- a-InGaZnO (In:Ga:Zn = 1:4:1) with one O atom replaced by N, O site, d(Ga–O) = 1.80, 1.81, 2.03 Å in the defect-free cell: HSE06 (relaxed in HSE06) (remark: a learned potential made the glass; not checked against measurements, and a related check on crystals missed; one site in one model) transition level ε(0/−) measured down from the CBM 0.62 eV, acceptor ionization energy (0/−) 2.28 eV
- h-BN-like GaN with 4.17% B substitution on the cation sublattice, layers constrained to be planar, lattice-matched in plane to wurtzite (0001), biaxially strained by -3%, one SQS supercell (Ga₄₆B₂N₄₈): r²SCAN (remark: not checked against measurements) energy above the wurtzite film 615.1 meV per formula unit
- InGaZnO₄ in P2/m, no. 10, Ga_Zn–Oᵢ, Ga and Zn ordered in rows, charge 0, spin 1/2, about C1 symmetry, nucleus: O with 2 Ga at 1.81 to 1.88 Å, part of the defect and with the most spin: HSE (remark: this charge is never the stable one; the sign means little, as η is near 1) ¹⁷O quadrupolar coupling constant C_Q -9.09 MHz, nuclear quadrupole coupling asymmetry η 0.93
- amorphous In-Ga-Zn oxide (In:Ga:Zn = 1:1:4), O atom (bonded to 1 In, 1 Ga and 1 Zn; to 2 In, 1 Ga and 1 Zn without the defect; 3.04 Å from the defect) at an O vacancy holding two H (charge 0; as two H on metals; the missing O was bonded to 1 Ga and 2 Zn; nearest metals Zn at 1.8 Å, Zn at 1.9 Å, Ga at 2.4 Å, Zn at 3.3 Å and Ga at 3.3 Å): HSE06 on r2SCAN geometries (remark: such values missed their lab check; a learned potential made the glass) C_Q(¹⁷O) 4.47 MHz
- dissociative ionization of gaseous WCl₅(NCO) by electron impact to give WCl₅ + NCO⁺ + 2 e⁻: r2SCAN-D4//ωB97X-D3(BJ) (remark: not checked against measurements) thermodynamic threshold energy at 0 K 14.63 eV
- SiCl₃⁻ formation via Si atom loss upon electron attachment to gas-phase Si(SiCl₃): CCSD(T)//ωB97X-D3(BJ) (remark: not checked against measurements) thermodynamic threshold energy at 0 K -0.23 eV
- monoclinic ZrO₂ in P2₁/c, no. 14, Hᵢ, in the most stable geometry along its diffusion pathway: r²SCAN (remark: not checked against measurements) relaxation volume ΔV_rel of the -1 charge state, Fermi energy at the valence band edge 4.6 Å³, relaxation volume ΔV_rel of the -1 charge state, Fermi energy at the conduction band edge 4.5 Å³
- gas-phase reaction SeH(vinyl) → SeH + vinyl: PBE0-D3(BJ) (remark: not checked against measurements) bond dissociation enthalpy at 298 K 305.7 kJ mol⁻¹, reaction entropy ΔS_r (298 K, 1 bar) 153 J/(mol K)